gas-phase reaction ScCl → Sc + Cl by ωB97M(2)//PBE0-D3(BJ) (remark: not checked against measurements; a ground state's spin is unsure) -> bond dissociation enthalpy at 298 K 427.7 kJ/mol
gas-phase reaction MgCp(iBu) → MgCp + iBu by r2SCAN-D4//PBE0-D3(BJ) (remark: not checked against measurements) -> bond dissociation enthalpy at 298 K 226.5 kJ/mol